Simulation summary

HgMg3SeTe3 (P3m1) / r2SCAN meta-GGA (remark: without LO-TO splitting) / maximum zone-center phonon frequency (no LO-TO splitting) 298 cm-1
TiSn$_{3}$S$_{3}$Se$_{5}$ (P3m1), uniaxially strained by -0.8% along [1$\bar{1}$00] / rVV10 (remark: without LO-TO splitting) / maximum zone-center phonon frequency (no LO-TO splitting) 307 cm-1
Ag2In2S3Se (C2) / DFT (PBEsol) (remark: without LO-TO splitting) / maximum zone-center phonon frequency (no LO-TO splitting) 308 cm-1
CuAlSnSe$_{4}$ (I$\bar{4}$), ε$_{biax}$ = +2% in the (001) plane / PET-OMAD-S (machine-learned potential) (remark: without LO-TO splitting) / maximum zone-center phonon frequency (no LO-TO splitting) 334 cm-1
TiGeSi2O8 (Immm), +1.6% biaxial strain in the (001) plane, other dimensions held / r2SCAN meta-GGA (remark: without LO-TO splitting) / maximum zone-center phonon frequency (no LO-TO splitting) 884 cm-1
RuAsSe (P2$_{1}$/c), in the FeAsSe lattice / DFT (PBEsol) (remark: without LO-TO splitting) / maximum zone-center phonon frequency (no LO-TO splitting) 381 cm-1
AgCuAl$_{2}$ (Pmm2) / DFT (PBEsol) (remark: without LO-TO splitting) / maximum zone-center phonon frequency (no LO-TO splitting) 299 cm-1
TiCu$_{3}$In$_{2}$ (P4/mmm) / DFT (PBEsol) (remark: without LO-TO splitting) / maximum zone-center phonon frequency (no LO-TO splitting) 242 cm-1
MoB$_{3}$ (R$\bar{3}$m) / MACE-MPA-0 (machine-learned potential) (remark: without LO-TO splitting) / maximum zone-center phonon frequency (no LO-TO splitting) 905 cm-1
IrNi$_{2}$InB (P4/mmm) / HSEsol (remark: without LO-TO splitting) / maximum zone-center phonon frequency (no LO-TO splitting) 724 cm-1
FeSi$_{2}$ (P4/mmm), biaxially strained by -2.4% in the (001) plane, cell otherwise fixed / HSE06 hybrid DFT (remark: without LO-TO splitting) / maximum zone-center phonon frequency (no LO-TO splitting) 601 cm-1
ScRu3C (Pm-3m) / DFT (PBEsol) (remark: without LO-TO splitting) / maximum zone-center phonon frequency (no LO-TO splitting) 556 cm-1
PoCl (C2/m) / HSE06+D3(BJ) (remark: without LO-TO splitting) / maximum zone-center phonon frequency (no LO-TO splitting) 268 cm-1
V3GaO8 (Cm), -1.2% uniaxial strain along [010] / DFT (PBEsol) (remark: without LO-TO splitting) / maximum zone-center phonon frequency (no LO-TO splitting) 926 cm-1
L12 ZrPt$_{3}$ (Pm$\bar{3}$m), ε$_{biax}$ = +1.5% in the (001) plane / DFT-LDA (remark: without LO-TO splitting) / maximum zone-center phonon frequency (no LO-TO splitting) 186 cm-1
Cd$_{8}$S$_{6}$SeTe (R3m), uniaxially strained by +2% along [0001] / Stillinger-Weber (force field) (remark: without LO-TO splitting) / maximum zone-center phonon frequency (no LO-TO splitting) 371 cm-1